Computed values

| formula | system | functional | remark | C_Q (e²qQ/h) of ²H [MHz] | ηQ |
|---|---|---|---|---|---|
| amorphous InGaZnO4 (cooled at 270 K/ps) | H atom (of a hydroxyl; nearest O at 0.969 and 2.25 Å; its O has In at 2.16 Å (which has 6 O), In at 2.25 Å (6 O), Zn at 2.26 Å (5 O), Zn at 2.45 Å (5 O)) at interstitial H (charge +1; as a hydroxyl; nearest metals In at 2.5 Å, Zn at 2.5 Å, Zn at 2.7 Å, Zn at 2.7 Å and In at 2.7 Å) | LAK on r2SCAN geometries | such values missed their lab check, which had only other elements; a learned potential made the glass | 0.288 | 0.03 |